{"formula": "V2MgO5", "sg": "Cmcm", "case": "at a pressure of 6 GPa", "xc": "PBEsol+DMFT", "computed band-gap energy [eV]": 1.07}
{"formula": "TaNb3As2P2", "sg": "C2", "xc": "SCAN", "computed band-gap energy [eV]": 0.00}
{"formula": "Pt3Mo2", "sg": "P3m1", "case": "at a pressure of 12 GPa", "xc": "DFT (r2SCAN)", "computed band-gap energy [eV]": 0.00}
{"formula": "Ni2Pt4PdMnFe4", "sg": "P4mm", "xc": "hybrid DFT (HSE06)", "computed band-gap energy [eV]": 0.00}
{"formula": "InSn4AuSb4", "sg": "P2", "case": "at a pressure of 4.5 GPa", "xc": "DFT (PBEsol)", "computed band-gap energy [eV]": 0.00}
{"formula": "Zn2PbCs2S4", "sg": "C2/m", "xc": "DFT (LDA)", "computed band-gap energy [eV]": 1.44}
{"formula": "Ba2MnTeO6", "sg": "I4/mmm", "xc": "hybrid DFT (HSE06)", "remark": "not the ground state", "computed band-gap energy [eV]": 1.97}
{"formula": "AlGa2N2Sb", "sg": "P63mc", "case": "at a pressure of 1.5 GPa", "xc": "EV93", "computed band-gap energy [eV]": 0.00}
{"formula": "Ca8Te3SeH8", "sg": "C2/m", "case": "in the unit cell of Sr8Te3SeH8", "xc": "hybrid DFT (HSE06)", "computed band-gap energy [eV]": 1.92}
{"formula": "TiRaF6", "sg": "R-3m", "xc": "hybrid DFT (HSE06)", "computed band-gap energy [eV]": 6.70}
{"formula": "TaLaN2O", "sg": "P21/c", "xc": "r²SCAN0", "computed band-gap energy [eV]": 3.21, "experiment": "TaLaN2O (phase not stated): optical gap = 2.0 eV (powder, diffuse reflectance onset)"}
{"formula": "Al2Cu3Ti3Ni2", "sg": "Pm", "xc": "DFT (LDA)", "computed band-gap energy [eV]": 0.00}
{"formula": "Zn5Ag", "sg": "Cmmm", "case": "(001) plane strained biaxially by -1.2%", "xc": "N12", "computed band-gap energy [eV]": 0.00}
{"formula": "Ti2Br3ClI2", "sg": "Pm", "xc": "DFT (LDA)", "remark": "doubtful: the gap is so narrow that the bands may be crossed or inverted", "computed band-gap energy [eV]": 0.12}
{"formula": "In6GaBi", "sg": "P4/mmm", "xc": "optPBE-vdW", "computed band-gap energy [eV]": 0.00}
{"formula": "Zn7S2Te5", "sg": "R3m", "xc": "hybrid DFT (HSE06)", "computed band-gap energy [eV]": 1.30}
{"formula": "IrRu5", "sg": "Cmmm", "xc": "DFT (PBEsol)", "computed band-gap energy [eV]": 0.00}
{"formula": "Zn2Be4Se5Te", "sg": "P3m1", "case": "ε_biax = +1% in the (0001) plane, all other strains zero", "xc": "PBEsol0", "computed band-gap energy [eV]": 3.43}
{"formula": "MoBiN3", "sg": "Ama2", "xc": "RS-DDH", "computed band-gap energy [eV]": 1.17}
{"formula": "Cu2AgSbTe4", "sg": "I-42m", "xc": "DFT (LDA)", "computed band-gap energy [eV]": 0.00}
{"formula": "C10H2CuF12O4", "sg": "P-1", "case": "at a pressure of 1 GPa", "xc": "optB86b-vdW", "computed band-gap energy [eV]": 0.95}
{"formula": "marcasite-type FeSe2", "sg": "Pnnm", "xc": "WC", "computed band-gap energy [eV]": 0.28, "experiment": "band gap = 1.0 eV (orthorhombic)"}
{"formula": "PtS2", "sg": "P21/c", "xc": "DD-RSH-CAM", "computed band-gap energy [eV]": 2.44, "experiment": "PtS2 (P-3m1): band gap = 0.95 eV"}
{"formula": "PbRhIrSc3", "sg": "P4mm", "xc": "DFT (r2SCAN)", "computed band-gap energy [eV]": 0.00}